Hf2ZrO6 (space group P-3m1) | DFT (PBE) | calculated band gap: 3.53 eV
monoclinic IrMnS<sub>4</sub> (space group P2<sub>1</sub>/c) | DFT-LDA | cell volume per atom: 13.7 Å3/atom
rhombohedral Sn<sub>4</sub>C<sub>3</sub>Ge (space group R3m) | rev-vdW-DF2 | ΔE<sub>f</sub>: 0.75 eV per atom
rhombohedral Ti<sub>3</sub>C<sub>2</sub> (space group R3m), +3% biaxial strain in the (0001) plane, other dimensions held | GFN1-xTB (tight binding) | energy relative to the unstrained structure: 31.80 meV/atom | direction-averaged in-plane stress σ<sub>ip</sub> (positive for tension): 12.63 GPa
trigonal WSeS (space group P-3m1) | rev-vdW-DF2 | cell volume per atom: 19.4 Å3/atom
hexagonal Ta<sub>2</sub>RuN<sub>3</sub> (space group P-62m) | DFT (PBEsol) | cell volume per atom: 10.9 Å3/atom
rhombohedral TiMg (space group R-3m) | DFT (PBEsol) | cell volume per atom: 18.6 Å3/atom
tetragonal TiO<sub>2</sub> (space group P4<sub>2</sub>nm) | revPBE | calculated band gap: 1.86 eV; vs expt.: TiO2 (phase not stated): band gap = 3.2 eV